First-principles data

[RPBE//rev-vdW-DF2] cyclopentadienylrhodium (RhCp) adlayer on Rh(100), lateral cell area: 1.82 nm² (remark: not checked against measurements): mean formation energy per adsorbate at 5.5 per nm², against Rh(s), CH4(g) and H2(g) = 7.49 eV
[rev-vdW-DF2] N,N'-dimethylacetamidinate on RuAl(110) with mixed Al–Ru termination, 1.01 nm² cell, Me-amd: N,N'-dimethylacetamidinate (remark: not checked against measurements): ΔEf per adsorbate at θ = 1.0 nm⁻² (ref. CH4(g), NH3(g), H2(g)) = 2.80 eV, ΔEf per adsorbate at θ = 2.0 nm⁻² (ref. CH4(g), NH3(g), H2(g)) = 2.75 eV, ΔEf per adsorbate at θ = 3.0 nm⁻² (ref. CH4(g), NH3(g), H2(g)) = 2.93 eV, ΔEf per adsorbate at θ = 3.9 nm⁻² (ref. CH4(g), NH3(g), H2(g)) = 3.19 eV
[r²SCAN+rVV10//rev-vdW-DF2] an adlayer of EtCp on Ir(100), 1.86 nm² cell (remark: not checked against measurements): adsorbate formation energy averaged over the layer, 0.5 nm⁻², with chemical potentials set by CH4(g) and H2(g) = 4.36 eV, adsorbate formation energy averaged over the layer, 1.1 nm⁻², with chemical potentials set by CH4(g) and H2(g) = 4.41 eV, adsorbate formation energy averaged over the layer, 1.6 nm⁻², with chemical potentials set by CH4(g) and H2(g) = 4.45 eV, adsorbate formation energy averaged over the layer, 2.1 nm⁻², with chemical potentials set by CH4(g) and H2(g) = 4.50 eV, adsorbate formation energy averaged over the layer, 2.7 nm⁻², with chemical potentials set by CH4(g) and H2(g) = 4.59 eV
[optB88-vdW//rev-vdW-DF2] layer of F atoms on the Al/Cu-terminated (001) facet of η2-CuAl (lattice axes ordered b < c < a), lateral cell area: 1.23 nm² (remark: not checked against measurements; the surface itself rearranges; at best metastable in rev-vdW-DF2; may be far too high, as forms that rebuild the surface were set aside): average formation energy per adsorbate with respect to F2 gas, 10.6 adsorbates/nm² = -4.44 eV, average formation energy per adsorbate with respect to F2 gas, 13.0 adsorbates/nm² = -4.34 eV
[rev-vdW-DF2] Cp adsorbates on Ni2Al3(10-11) with Al termination, lateral cell area: 1.93 nm² (remark: not checked against measurements): adsorbate formation energy averaged over the layer, 0.5 nm⁻², with chemical potentials set by CH4(g) and H2(g) = 4.32 eV, adsorbate formation energy averaged over the layer, 1.0 nm⁻², with chemical potentials set by CH4(g) and H2(g) = 4.40 eV, adsorbate formation energy averaged over the layer, 1.6 nm⁻², with chemical potentials set by CH4(g) and H2(g) = 4.47 eV, adsorbate formation energy averaged over the layer, 2.1 nm⁻², with chemical potentials set by CH4(g) and H2(g) = 4.52 eV, adsorbate formation energy averaged over the layer, 2.6 nm⁻², with chemical potentials set by CH4(g) and H2(g) = 4.65 eV, adsorbate formation energy averaged over the layer, 3.1 nm⁻², with chemical potentials set by CH4(g) and H2(g) = 4.75 eV
[RPBE//rev-vdW-DF2] an adlayer of Cp on Al/Cu-terminated θ-CuAl2(101), 1.88 nm² cell (remark: not checked against measurements; the surface itself rearranges): adsorbate formation energy averaged over the layer, 3.7 nm⁻², with chemical potentials set by CH4(g) and H2(g) = 7.02 eV
[optB88-vdW//rev-vdW-DF2] F adlayer on the Al-terminated NiAl(100) surface, lateral cell area: 1.0 nm² (remark: not checked against measurements): average formation energy per adsorbate with respect to F2 gas, 16.1 adsorbates/nm² = -4.63 eV